* (1 0 0) Au2Pd6Pt surface (C2/m), 8.3 Å thick film: DFT-r2SCAN density of states N(E) averaged over approximately E_F ± 0.2 eV 1.567 states/eV per atom
* (3 1 1) ordered Ba0.5Sr0.5 surface (Fd-3m), 11.5 Å thick film: DFT-HSE06 density of states N(E) averaged over approximately E_F ± 0.2 eV 1.296 states/eV per atom
* orthorhombic B2Ru: DFT-r2SCAN density of states N(E) averaged over approximately E_F ± 0.2 eV 0.193 states/eV per atom
* MoSeTe3Ti (C2/m), two-dimensional crystal, layer count 2: TM density of states N(E) averaged over approximately E_F ± 0.2 eV 0.709 states/eV per atom
* (1 0 0) MgSn2Y surface (I4/mmm), 9.0 Å thick film: SCAN+rVV10 (remark: doubtful) density of states N(E) averaged over approximately E_F ± 0.2 eV 0.684 states/eV per atom
* ScNbRuRh (F-43m), (110) surface, 13.4 Å film: DFT-r2SCAN (remark: doubtful) density of states N(E) averaged over approximately E_F ± 0.2 eV 0.715 states/eV per atom
* (1 0 0) InPd2Th2 surface (P4/mbm), 15.6 Å thick film: r2SCAN+D3(BJ)-ATM+SOC density of states N(E) averaged over approximately E_F ± 0.2 eV 0.764 states/eV per atom
* (10-11) AlCa4Ga2 surface (R-3m), 13.1 Å thick film: DFT-HSE06 density of states N(E) averaged over approximately E_F ± 0.2 eV 0.621 states/eV per atom